r²SCAN run on Cd5Se4S in R3m, (11-20) surface finished: γ_surf = 0.37 J/m^2
r²SCAN run on tetragonal Ti2SiAs3 in P-4m2, (001) surface finished: γ_surf = 0.93 J/m^2